Computed values

reaction Mo(PhMe)* → Mo* + PhMe* on Mo(110) by harmonic transition-state theory on rev-vdW-DF2 (remark: this method missed its lab check on barriers; an adsorbate's ring lies on the surface, and has nearly left its metal) -> log10 k_fwd (s⁻¹) at 200 °C 8.7, log10 k_fwd (s⁻¹) at 300 °C 9.5, log10 k_fwd (s⁻¹) at 400 °C 10.0
reaction CH3OH* → CH3* + OH* on Rh(111) precovered with 1.9 (MeCp) per nm², slab cell with a surface area of 1.57 nm² by harmonic transition-state theory on optB88-vdW//rev-vdW-DF2 (remark: the same calculation in rev-vdW-DF2 missed its lab check on clean surfaces' barriers) -> log10 k_fwd (s⁻¹) at 200 °C -8.3, log10 k_fwd (s⁻¹) at 300 °C -4.8, log10 k_fwd (s⁻¹) at 400 °C -2.3, log10 of the reverse rate constant in s⁻¹ at 300 °C, per site at unit coverages -6.2, log10 of the unblocked reaction probability per gas-surface encounter at 300 °C (no blocking by the layer) -14.8
the reaction Ru(dmbd)(CO)* → Ru(CO)* + dmbd* on Al/Ru-terminated RuAl(110), dmbd: 2,3-dimethylbutadiene by harmonic transition-state theory on r²SCAN+rVV10//rev-vdW-DF2 (remark: the same calculation in rev-vdW-DF2 missed its lab check on barriers; close to its periodic image, so may depend on the cell's size; the slab's lower magnetic state isn't used) -> log10 k_fwd (s⁻¹) at 200 °C 0.6, log10 k_fwd (s⁻¹) at 300 °C 2.7, log10 k_fwd (s⁻¹) at 400 °C 4.2, log10 of the reverse rate constant in s⁻¹ at 300 °C, per site at unit coverages 8.8
reaction Ru(C2H5)Cp(CO)2* → Ru(C2H5)(CO)2* + (Cp)* on Ru(0001) precovered with 3.8 NH per nm², slab cell with a surface area of 1.59 nm² by harmonic transition-state theory on optB88-vdW//rev-vdW-DF2 (remark: the same calculation in rev-vdW-DF2 missed its lab check on clean surfaces' barriers; DFT didn't follow the whole path; may be too fast, as any rise to the separated fragments isn't counted) -> log10 k_fwd (s⁻¹) at 200 °C 6.0, log10 k_fwd (s⁻¹) at 300 °C 7.2, log10 k_fwd (s⁻¹) at 400 °C 8.1, log10 of the unblocked reaction probability per gas-surface encounter at 300 °C (no blocking by the layer) 0.0
loss of N(CH₃)₂ from adsorbed Al(N(CH₃)₂)I2, giving AlI₂* + N(CH₃)₂* on Al-terminated D023-ZrAl₃(110) by harmonic transition-state theory on RPBE//rev-vdW-DF2 -> log10 k_fwd (s⁻¹) at 200 °C 8.0, log10 k_fwd (s⁻¹) at 300 °C 8.9, log10 k_fwd (s⁻¹) at 400 °C 9.6, log10 of the reverse rate constant in s⁻¹ at 300 °C, per site at unit coverages 5.6, log10 of the fraction of gas-phase collisions with the surface that lead to reaction at 300 °C 0.0
reaction Al(CH3CH(CH2)CH3)3* → Al(CH3CH(CH2)CH3)2* + CH3CH(CH2)CH3* on Al-terminated θ-CuAl2(001) by harmonic transition-state theory on RPBE//rev-vdW-DF2 (remark: no saddle, as the path falls straight to the products; the reactant is unbound in this method, so this means little) -> log10 k_fwd (s⁻¹) at 200 °C 7.0, log10 k_fwd (s⁻¹) at 300 °C 7.9, log10 k_fwd (s⁻¹) at 400 °C 8.5
the reaction cyclo[CH(O)CHCH2CH2CHCH]* + O* → cyclo[CH(O)CHCHCH2CHCH]* + OH* on Ir(100) by harmonic transition-state theory on optB88-vdW//rev-vdW-DF2 (remark: the same calculation in rev-vdW-DF2 missed its lab check on barriers) -> log10(kf/s⁻¹) at 200 °C, per site at unit coverages 2.0, log10(kf/s⁻¹) at 300 °C, per site at unit coverages 3.9, log10(kf/s⁻¹) at 400 °C, per site at unit coverages 5.2, log10 of the reverse rate constant in s⁻¹ at 300 °C, per site at unit coverages -0.4
reaction Ti(N(CH3)2)4* → Ti(CH3NCH2)(N(CH3)2)3* + H* on Si-terminated C54-TiSi2(111) precovered with 3.9 N(CH3)2 per nm², slab cell with a surface area of 1.82 nm² by harmonic transition-state theory on optB88-vdW//rev-vdW-DF2 (remark: the same calculation in rev-vdW-DF2 missed its lab check on clean surfaces' barriers; the search may have missed a lower arrangement of the layer; may be too fast, as any rise to the separated fragments isn't counted) -> log10 k_fwd (s⁻¹) at 200 °C -3.2, log10 k_fwd (s⁻¹) at 300 °C -0.5, log10 k_fwd (s⁻¹) at 400 °C 1.4, log10 of the unblocked reaction probability per gas-surface encounter at 300 °C (no blocking by the layer) -11.9
dissociation of surface-bound SiCl₃OCH(CH₂N(CH₃)₂)(CH₃) into surface-bound SiCl₂OCH(CH₂N(CH₃)₂)(CH₃) and Cl on Ni/Si-terminated NiSi(010) (axes b < a < c) by harmonic transition-state theory on r²SCAN+rVV10//rev-vdW-DF2 (remark: the same calculation in rev-vdW-DF2 missed its lab check on barriers; the surface itself rearranges; it probably has a faster way to split; DFT didn't follow the whole path) -> log10 k_fwd (s⁻¹) at 200 °C 4.9, log10 k_fwd (s⁻¹) at 300 °C 6.2, log10 k_fwd (s⁻¹) at 400 °C 7.1, log10 of the reverse rate constant in s⁻¹ at 300 °C, per site at unit coverages -6.9, log10 of the fraction of gas-phase collisions with the surface that lead to reaction at 300 °C 0.0
the reaction HI* → H* + I* on Si-terminated Mo5Si3(110) by harmonic transition-state theory on RPBE//rev-vdW-DF2 (remark: the reactant is unbound in this method, so this means little) -> log10 k_fwd (s⁻¹) at 200 °C 12.0, log10 k_fwd (s⁻¹) at 300 °C 12.2, log10 k_fwd (s⁻¹) at 400 °C 12.3